Calculated properties

Q: What does r2SCAN give for C15 NbBe₂?
A: The magnetic moment is 0.0 μB/atom.

Task: estimate the r2SCAN result for CaCd(SeCN)₄ in P-1.
Answer: magnetic moment 0.0 μB/atom

Q: What does r2SCAN+rVV10 give for Sr₃As₈P₆ in P2₁/c?
A: The magnetic moment is 0.0 μB/atom.

Task: estimate the r2SCAN result for PtAlGe in F-43m.
Answer: magnetic moment 0.0 μB/atom

Q: What does HSE06+D3 give for InTeCl in Pnma?
A: The magnetic moment is 0.0 μB/atom.

Q: What does r2SCAN give for LaBiMoO₆ in Pcca?
A: The magnetic moment is 0.0 μB/atom.

Q: What does r2SCAN give for PbHfO₃ in Ima2?
A: The magnetic moment is 0.0 μB/atom.

Q: What does r2SCAN give for Li2RhGe in Fm-3m?
A: The magnetic moment is 0.0 μB/atom.

Task: estimate the r2SCAN result for Y4PSe3 in I4/mmm.
Answer: magnetic moment 0.0 μB/atom

Q: What does r2SCAN+U give for Rb₂LiCoF₆ in P-3m1?
A: The magnetic moment is 0.0 μB/atom.

Task: estimate the r2SCAN result for CsPbCl₂F in P4/mmm.
Answer: magnetic moment 0.0 μB/atom

Task: estimate the r2SCAN result for CaZn4O5 in Cm.
Answer: magnetic moment 0.0 μB/atom

Task: estimate the r2SCAN result for ZrPtGe in Pnma.
Answer: magnetic moment 0.0 μB/atom

Task: estimate the r2SCAN result for LiBi₃O₄I₂ in Amm2.
Answer: magnetic moment 0.0 μB/atom

Q: What does r2SCAN give for Na₂MoSe₄ in I-42m?
A: The magnetic moment is 0.0 μB/atom.

Task: estimate the r2SCAN result for LaFeN₂ in P3₁21.
Answer: magnetic moment 0.0 μB/atom

Q: What does r2SCAN give for Li₂MgSn₃ in P-3m1?
A: The magnetic moment is 0.0 μB/atom.

Q: What does r2SCAN give for LiMnS₂ in P2₁/c?
A: The magnetic moment is 0.0 μB/atom.

Task: estimate the r2SCAN+rVV10 result for LaMg₂InTe₄ in R3m.
Answer: magnetic moment 0.0 μB/atom

Task: estimate the r2SCAN+rVV10 result for TlAgTeO₃ in Iba2.
Answer: magnetic moment 0.0 μB/atom

Task: estimate the r2SCAN result for Li₂Hg₂Zn in P4/m.
Answer: magnetic moment 0.0 μB/atom

Q: What does r2SCAN+rVV10 give for (NO₂)AgF₄ in I4/m?
A: The magnetic moment is 0.0 μB/atom.

Task: estimate the r2SCAN+rVV10 result for ThAl in Cmcm (remark: the magnetic order is undecided).
Answer: magnetic moment 0.2 μB/atom

Task: estimate the PBEsol result for Li₂Mo₃Ir₁₅ in Cmmm.
Answer: magnetic moment 0.0 μB/atom